Crystal; Case; Method; Remark; Result
B-Y co-doped wurtzite AlN with 12.5% B and 12.5% Y on the cation sites; σ = 0, Al36B6Y6N48 SQS (one configuration), homogeneous P reversal, wurtzite → h-BN-like → inverted wurtzite; LDA; not checked against measurements; "energy barrier to polarisation reversal, ΔEb 259.5 meV per formula unit; energy of the switched state referenced to the as-built state, dopants staying on the same sites -11.9 meV per formula unit"
hydroxylated m-ZrO2(-111) (4.5 bridging OH nm⁻²); "reaction O-Zr(C5H5)(NMe2)2* + O3 → O-Zr(NMe2)2(C5H5O3)* (oxidant's insertion; following O-H* + ZrCp(NMe2)3 → O-Zr(C5H5)(NMe2)2* + HNMe2; the grafted Zr is bonded to two O of the surface), 1.33 nm² supercell"; transition-state theory on r²SCAN+rVV10; "not checked against measurements; a higher saddle may lie on the way; one determinant describes ozone poorly"; log10(rate/s⁻¹) per free site from the gas at 1 Torr, 400 °C 1.5
O vacancy decorated with 2 H atoms near the amorphous Al2O3/amorphous InGaZn4O7 interface; at a depth of 0.4 Å in amorphous Al2O3 from interface 2; HSE06; "one site in one model; this method missed its lab check"; isotropic HFCC (115In) of the atom with the largest spin population, charge state +1 9275.2 MHz
H3PO4-assisted hydrolysis of the Si–N bond in the silicon nitride cluster model Si(NH2)2(OH)-N(SiH3)2 in aqueous solution; 1 M etchant, 3 more waters treated explicitly, associative channel, distinct from the lowest-lying path found; r²SCAN-D4/SMD//B3LYP-D4; "this method missed its lab check; ωB97M-V's Si-N barriers are far below those from measured etch rates"; ΔG‡ at 25 °C (maximum rise in G from the reactants or any prior minimum) 69.7 kJ mol⁻¹
fourth intermediate in the aqueous oxidation of the Si-Si bond of SiF3-SiH3 (a cluster model of silicon) by HO2⁻; "3 further explicit waters, etchant at 1 mol/L, multistep oxidation; at this point: adduct"; B3LYP-D4/C-PCM; -; "d(Si–Si) for the bond to the leaving group 2.361 Å; Si-O bond length (entering group) 1.772 Å; new bond–leaving group bond angle 88 degrees"
vacuum-separated HfO2 (101) slab containing 4 cation planes and constructed from the non-centrosymmetric orthorhombic structure (space group Pca2_1); [001] polar axis, 1×2 in-plane supercell, 1 extra O²⁻ on the positive surface and 1 missing from the negative surface per 73 Å²; r²SCAN+rVV10; "not checked against measurements; it may have no barrier to the lower form; only metastable"; "average Bader charge per cation in cation layer 1 from the P+ surface 2.56 e; average Bader charge per cation in cation layer 2 from the P+ surface 2.63 e; average Bader charge per cation in cation layer 3 from the P+ surface 2.65 e; average Bader charge per cation in cation layer 4 from the P+ surface 2.59 e"
low-density amorphous InGaZnO4 (5.24 g/cm³); "10 non-hydroxyl O atoms (those within 4 Å of the defect) at interstitial H (charge +1; as a hydroxyl; nearest metals Ga at 2.4 Å, Zn at 2.7 Å, Zn at 2.9 Å, Zn at 2.9 Å and Ga at 3.1 Å)"; r²SCAN; "not checked against measurements; a learned potential made the glass; without the cell's charged background, about 0.2 eV higher per unit of positive charge"; average defect-induced change in the initial-state O 1s binding energy of the same atoms 0.10 eV
GaF3(01-12), fivefold site; reaction Ga(py)2* + 3 F* → Ga vacancy + GaF3(py)2(g) (py = pyridine) at a top Ga atom (originally bonded to 5 F), 2.01 nm² supercell; rev-vdW-DF2//r²SCAN+rVV10; "not checked against measurements; a state may be metastable"; energy cost of releasing the etch product from the surface into the gas phase 3.19 eV